Calculated properties

We ran HISS on N on O's site near the interface of amorphous SiO₂ on amorphous InGaZnO₄ (model 2) (depth in a-InGaZnO₄ = 3.5 Å, relative to interface 2) (remark: one site in one model; a metastable level in HSE06; includes a wider rearrangement of the stack; an unsure charge correction; its depth differs with its charge; the same calculation in HSE06 missed its lab check) and found that its trap energy E_T − E_V for the +5/+4 transition, with respect to the a-InGaZnO₄ valence band is 1.59 eV and its trap energy E_T − E_V for the +4/+3 transition, with respect to the a-InGaZnO₄ valence band is 1.14 eV.